According to transition-state theory on HSE06-D3(BJ)//r2SCAN+rVV10, the reaction [C2H2N3]* + MoO2Cl2 → Cl* + [C2H2N3]MoO2Cl at a full inhibitor layer of 1,2,4-triazole (bound by triazole + OH* → C2H2N3* + H2O; 3.4 per nm²), less one molecule per cell, on amorphous SiO2 with 4.1 OH/nm² (10 Pa gas pressure, 1.45 nm² cell) (remark: not checked against measurements; one patch of a glass that a learned potential made; the slab has a lower form; with estimated vibrations) has a lg(r_net / s⁻¹) per site, competing pathways excluded, T = 250 °C of -0.5, a lg(r_net / s⁻¹) per site, competing pathways excluded, T = 400 °C of -0.6 and a lg(r_net / s⁻¹) per site, competing pathways excluded, T = 550 °C of -0.6.
According to transition-state theory on ωB97M-V//r2SCAN+rVV10, the reaction [C2H4S2]H* + MoO2Cl2 → [C2H4S2]MoO2Cl* + HCl at a full inhibitor layer of 1,2-ethanedithiol (bound by ethanedithiol + NH2* → C2H5S2* + NH3; 3.4 per nm²) on a-Si3N4 surface bearing 4.3 NH2 groups and 4.3 NH groups per nm² (10 Pa gas pressure, 1.16 nm² cell) (remark: not checked against measurements; its edge-sharing tetrahedra may be unusually reactive; one patch of a glass that a learned potential made; the reference layer relaxed to a lower form; the slab has a lower form; with estimated vibrations) has a lg(r_net / s⁻¹) per site, competing pathways excluded, T = 250 °C of -4.3, a lg(r_net / s⁻¹) per site, competing pathways excluded, T = 400 °C of -3.5 and a lg(r_net / s⁻¹) per site, competing pathways excluded, T = 550 °C of -3.0.